Simulation summary

compound  case  functional  remark  result
4H-SiC(0001) slab whose top Si atoms each carry one H, after adsorbing 6.1 HF per nm²  lateral cell area of 0.98 nm²  r2SCAN+rVV10  a rebuilt layer, which a real surface needn't reach; on the hexagonally stacked one of this polytype's two terraces  average Bader atomic charge before the modification, for lifted surface Si bonded to 2 of the added F 2.87 e; mean Bader charge of lifted surface Si bonded to 2 F from the added atoms, after modification 3.13 e; avg. Si–C backbond length, pre-modification (only bonds left intact, raised surface Si with 2 added F attached) 1.879 Å; mean bond length after surface treatment for the retained back bonds to carbon of a lifted surface silicon atom binding 2 added F 1.857 Å
an N dangling bond (backed by two Al and one Ga) near the interface of SiO2 on the polar faces of Al0.25Ga0.75N  0.8 Å into the Al0.25Ga0.75N from interface 2, the N face, (000-1), of Al0.25Ga0.75N against SiO2, total charge 0, reaction: N-H + H′2 → N-H′ + HH′  DFT (r2SCAN)  one path at one site in one model; not checked against measurements  IS energy vs. isolated neutral passivated site + H₂(g) 0.58 eV; ΔE_TS relative to a lone neutral passivated DB and H₂ gas 2.10 eV; FS energy vs. lone neutral passivated center and H₂(g) 0.58 eV
a-InGaO (In:Ga = 1:5)  O atom (bonded to 3 Ga; 2.64 Å from the defect) at interstitial H (charge +1; as a hydroxyl; nearest metals Ga at 2.4 Å, Ga at 2.5 Å, Ga at 2.7 Å, Ga at 2.7 Å and In at 3.5 Å)  DFT (r2SCAN)  such values missed their lab check; a learned potential made the glass; includes a lasting rearrangement of the glass  ¹⁷O quadrupole coupling constant (C_Q) 5.17 MHz; η_Q 0.31
the aqueous equilibrium [RhCl3(H2O)3] + Cl⁻ ⇌ [RhCl4(H2O)2]⁻ + H2O  -  DLPNO-CCSD(T)/CBS//B3LYP-D4 plus ωB97M-V/SMD solvation with no outer waters  the same calculation in ωB97M-V/SMD missed its lab check; the method's mean absolute error on like measurements is 9.5 log units  base-10 logarithm of the binding constant K at 25 °C 9.5
amorphous HfO₂/amorphous SiO₂ heterostructure  O atom (bonded to 4 Hf at 2.06 to 2.44 Å; 4.1 Å from the defect's centre; 2.8 Å into the amorphous HfO2 from the interface) at interstitial O (charge -2; 0.3 Å into the amorphous SiO2 from the interface) in a stack  r2SCAN ΔSCF on HSE06 geometries  atoms' shifts narrowly missed their lab check; one small model of the interface; includes a wider rearrangement of the stack; atoms move off their sites  E_B − ⟨E_B⟩ for O 1s (average taken inside the amorphous HfO₂ without the defect) -0.43 eV
a 6-layer stack of WS2 in AbA CaC AbA BcB CaC AbA stacking  sites lettered from the bottom, anions in capitals  optB86b-vdW  not checked against measurements; this method probably binds layers somewhat too strongly  areal binding energy per interlayer interface 25.13 meV Å⁻²
aqueous [Zn(C6H6NO6)(H2O)2]⁻  distorted octahedral, singlet, ligand bound by 1 amine N and 3 carboxyl O; ligand, in any protonation state: nitrilotriacetate  B3LYP-D4/C-PCM with no outer waters  -  highest harmonic vibrational frequency 3836 1/cm
clean InP(110)  O atom (bonded to H and O, and to In of the surface) of intact adsorbed H2O2, adsorbate coverage of 0.68 per nm²  HSE06 ΔSCF on r2SCAN+rVV10 geometries  not checked against measurements; at best metastable, as a reacted form is lower; less sure, as electrons probably drifted into a level that the hole pulls down  ΔE_B(O 1s) relative to gas-phase H₂O₂ (O bonded to H and O) -2.05 eV
cubic Y₂O₃  Ca_Y-F_O pair, ground-state configuration in each charge state  HSEsol  not checked against measurements  defect relaxation volume for q = 0 2.3 Å³; lowest (most negative or least positive) strain derivative of the formation energy among defect orientations, (001) biaxial tension, q = 0 -31 meV/%; largest (most positive or least negative) strain derivative of the formation energy among defect orientations, (001) biaxial tension, q = 0 -16 meV/%; lowest slope of formation energy vs. tensile strain among defect orientations, uniaxial stress along [110], charge 0 -14 meV/%; rate of change of the formation energy with uniaxial-stress tensile strain along [110], q = 0, highest value over orientations -3 meV/%
a-InGaZnO₄ terminated by OH at an areal density of 6.9 nm⁻²  loss peak (mostly the O-H stretch of hydrogen-bonded OH bonded to Ga and In) in the infrared difference spectrum (after less before, reacting groups only, field normal to the surface, 20 cm-1 line width) of the step O-H* + HfCl4 → O-HfCl3* + HCl, lateral cell size 1.2 nm²  r2SCAN+rVV10  such values missed their lab check in r2SCAN+rVV10; one small patch, and a learned potential made the glass; the product may have lower forms  harm. freq. 3369 1/cm
aqueous cleavage of the Si-O bond of Si-OH at a corner of the cube Si8O12, whose other corners bear H (a cluster model of SiO2) by H3PO4  explicit solvation by 3 further H2O, 1 mol dm⁻³ etchant, by an associative mechanism  PBE0-D3(BJ)/SMD//B3LYP-D4  this method missed its lab check; a structure keeps a stray imaginary mode; the vibrations don't confirm a saddle  free energy of the second transition state (3 hydrogen transfers) with respect to the isolated reactants at 25 °C 74.8 kJ mol⁻¹
reaction TiCpCl3(g) + 7/2 SiH4(g) → TiSi2(s) + CpH(g) + 3/2 SiCl2(g) + 13/2 H2(g)  -  optB88-vdW//rev-vdW-DF2  this method missed its lab check, putting depositions too far uphill  reaction energy (electronic) 3.01 eV; reaction free energy at 200 °C with each gas at 1 bar 0.21 eV; reaction free energy at 300 °C with each gas at 1 bar -0.32 eV; reaction free energy at 400 °C with each gas at 1 bar -0.86 eV